Calculated properties

Q: What does HSE06 ΔSCF give for an O atom (bonded to 1 Si at 1.61 Å and 1 Hf at 2.02 Å with an angle of 149°; 3.3 Å from the defect's centre; 0.2 Å into the amorphous SiO2 from the interface) at interstitial O (charge 0; 0.3 Å into the amorphous HfO2 from the interface) in a stack of bilayer of a-HfO2 on top of a-SiO2 (remark: atoms' shifts narrowly missed their lab check; one small model of the interface; a lower structure may be missing)?
A: The O 1s core-level shift relative to the same atom in the defect-free structure is -0.07 eV.

Task: estimate the HSE06 ΔSCF on r2SCAN geometries result for an O atom (neighbours Ga at 1.94 Å (which has 4 O), Ga at 2.00 Å (4 O), In at 2.16 Å (6 O), In at 2.52 Å (6 O); 1.98 Å from the defect) at an O vacancy (charge 0; the missing O was bonded to 1 In and 2 Ga; nearest metals In at 1.6 Å, Ga at 1.8 Å, Ga at 2.1 Å, In at 2.9 Å and In at 3.6 Å) in amorphous InGaZnO_x (In/Ga/Zn molar ratio 2/3/1) (remark: not checked against measurements; a learned potential made the glass).
Answer: O 1s chemical shift in binding energy, referenced to the average of all O sites in the defect-free film 0.13 eV

Task: estimate the PBEsol ΔSCF on r2SCAN+rVV10 geometries result for an O atom (in C4H10O2Sb; bonded to C and Sb; one of 2 alike) of the adsorbed product of the step Si-H* + Sb(OEt)3 → Si-Sb(OEt)2* + EtOH on Si(100)-(2×1):H with H–Si–Si–H dimers (coverage 0.85 × 10¹⁴ cm⁻²) (remark: not checked against measurements; the product may have lower forms; less sure, as electrons probably drifted into a level that the hole pulls down).
Answer: core-level O 1s binding-energy shift (relative to O bonded to C and Sb in gaseous Sb(OEt)3) -1.31 eV

Q: What does LAK ΔSCF on r2SCAN geometries give for an O atom (neighbours Ga at 1.86 Å (which has 4 O), Ga at 1.89 Å (4 O), In at 2.17 Å (4 O); 2.4 Å from the defect) at an O vacancy (charge 0; the missing O was bonded to 2 In and 1 Ga; nearest metals In at 1.4 Å, In at 2.3 Å, Ga at 2.4 Å, In at 3.1 Å and Zn at 3.2 Å) in amorphous InGaZnO4 quenched at 3 K/ps (remark: not checked against measurements; a learned potential made the glass)?
A: The O 1s chemical shift in binding energy, referenced to the average of all O sites in the defect-free film is 0.34 eV.

Task: estimate the HSE06 ΔSCF result for an O atom (bonded to 3 Si at 1.77 to 1.93 Å; 2.6 Å from the defect's centre; 0.6 Å into the Si from the interface) at interstitial H (charge +1; 0.1 Å into the Si from the interface) in a stack of Si4O5N2/Si(001) interface (remark: atoms' shifts narrowly missed their lab check; one small model of the interface; includes a wider rearrangement of the stack; atoms move off their sites).
Answer: O 1s core-level shift relative to the same atom in the defect-free structure 1.96 eV

Task: estimate the HSE06 ΔSCF on r2SCAN geometries result for an O atom (of a hydroxyl; neighbours Ga at 1.90 Å (which has 5 O), Zn at 1.95 Å (4 O), In at 2.65 Å (6 O); H at 1.002 Å; 1.0 Å from the defect) at interstitial H (charge -1; as a hydroxyl; nearest metals Ga at 2.4 Å, Ga at 2.5 Å, Zn at 2.5 Å, In at 2.7 Å and In at 2.7 Å) in amorphous InGaZnO_x (In/Ga/Zn molar ratio 3/2/1) (remark: a learned potential made the glass; it may ionize in a larger cell; metals trap two of the electrons, and in HSE06 such forms are almost never as stable as charge +1; without the cell's charged background, about 0.2 eV higher per unit of positive charge).
Answer: O 1s chemical shift in binding energy, referenced to the average of all O sites in the defect-free film 0.37 eV

Q: What does PBEsol ΔSCF on r2SCAN+rVV10 geometries give for a surface O atom (bonded to H and 2 La, and to Zr of the adsorbate; 0.2 Å above the adsorbate-free surface's top heavy atom) beside the adsorbed product of the step O-Zr(NEtMe)3* + H2O → O-Zr(NEtMe)2(OH)* + HNEtMe (earlier: Zr(NEtMe)4 binds at O-H and loses NEtMe as HNEtMe) on hydroxylated hexagonal La2O3(0001) (10.0 OH/nm²) (coverage 0.83 × 10¹⁴ cm⁻²) (remark: its lab check passed, but had no case like this; one of several forms of this termination; the surface is metastable, as it has a lower form; the substrate's O line converged slowly; the product may have lower forms; a little less sure, as it converged slowly)?
A: The ΔE_B(O 1s) relative to the substrate line is 2.57 eV.

Q: What does HSE06 ΔSCF on r2SCAN geometries give for an O atom (neighbours Ga at 1.98 Å (which has 5 O), In at 2.11 Å (5 O), In at 2.20 Å (6 O), In at 2.32 Å (6 O)) in amorphous InGaZnO_x (In/Ga/Zn molar ratio 2/1/1) (defect-free quenched configuration #8) (remark: not checked against measurements; a learned potential made the glass)?
A: The O 1s chemical shift in binding energy, referenced to the average of all O sites in the defect-free film is 0.06 eV.